First-principles data

compound & system & functional & result \\
\hline
intermediate in the aqueous cleavage of the Ge-Ge bond of GeH(GeH3)2-GeH3 (a cluster model of germanium) by acid hydrolysis with H3O⁺ & 3 further explicit waters, etchant at 1 mol/L, dissociative path; at this point: with the bond broken and nothing in its place & B3LYP-D4/C-PCM & Ge–Ge_LG distance (LG: leaving group) 3.176 Å \\
second transition state in the aqueous oxidation of the Ge-Ge bond of GeH2(OH)-GeH3 (a cluster model of germanium) by ClO⁻ & 3 further explicit waters, etchant at 1 mol/L, multistep oxidation; at this point: Ge-O forms, Ge-Ge breaks and O-Cl breaks & B3LYP-D4/C-PCM & Ge–Ge_LG distance (LG: leaving group) 2.578 Å; imaginary frequency (absolute value) 414 cm-1 \\